{"compound": "W3TiRh2", "space_group": "Fmm2", "method": "WC", "electronic density of states near the Fermi level (within about 0.2 eV) [states/eV per atom]": 0.908}
{"compound": "ZnMgY2Cs2Se6", "space_group": "Amm2, no. 38", "method": "r2SCAN meta-GGA", "formation energy from the elements [eV per atom]": -1.76}
{"compound": "K2AuBr2Cl2", "space_group": "Cmmm", "method": "HSEsol", "mean atomic volume [Å³ per atom]": 30.7}
{"compound": "CuAgBa2", "space_group": "R3m, no. 160", "method": "DFT (PBEsol)", "remark": "without LO-TO splitting", "highest optical phonon frequency at Γ [cm-1]": 152}
{"compound": "PbP", "space_group": "C2/m, no. 12", "method": "r2SCAN+rVV10", "mean atomic volume [Å³ per atom]": 25.8}
{"compound": "Al3Ga4N5AsP", "space_group": "Cm, no. 8", "method": "HSE06 hybrid DFT", "calculated E_gap [eV]": 0.00}
{"compound": "Zn5SeTe4", "space_group": "I-4m2, no. 119", "method": "Stillinger-Weber (force field)", "remark": "without LO-TO splitting", "highest optical phonon frequency at Γ [cm-1]": 304}
{"compound": "Al3PBiSb", "space_group": "P3m1, no. 156", "method": "HSE06 hybrid DFT", "formation energy from the elements [eV per atom]": -0.25}
{"compound": "Al3InN3As", "space_group": "R3m, no. 160", "system": "+1.5% biaxial strain in the (0001) plane, other dimensions held", "method": "HSE12s+SOC", "calculated E_gap [eV]": 0.00}
{"compound": "BaSiF6", "space_group": "R-3m, no. 166", "method": "TM", "formation energy from the elements [eV per atom]": -3.66, "observed": "formation enthalpy -2894 kJ/mol (298 K)"}
{"compound": "CaMnTe2O8", "space_group": "C2/m", "method": "optB88-vdW", "remark": "doubtful: the gap is so narrow that the bands may be crossed or inverted", "calculated E_gap [eV]": 0.12}
{"compound": "RuPdP", "space_group": "F-43m", "method": "r2SCAN meta-GGA", "mean atomic volume [Å³ per atom]": 14.3}